Calculated properties

According to HSE, monoclinic CsF2H4K5 (C2/m, No. 12) has a mean separation ⟨d⟩ between potassium and its 6 closest neighbors of 2.814 Å and a mean separation ⟨d⟩ between cesium and its 6 closest neighbors of 2.984 Å.
According to r²SCAN, orthorhombic Ag2KO4Rb (Amm2, No. 38) has a mean separation ⟨d⟩ between potassium and its 6 closest neighbors of 2.830 Å.
According to r²SCAN, orthorhombic Ag5F8K3 (Amm2, No. 38) has a mean separation ⟨d⟩ between potassium and its 6 closest neighbors of 2.535 Å.
At the HSE level, monoclinic CsIn2K3O8Sc2 (C2/m, No. 12) shows a mean separation ⟨d⟩ between potassium and its 6 closest neighbors of 2.810 Å and a mean separation ⟨d⟩ between cesium and its 6 closest neighbors of 2.810 Å.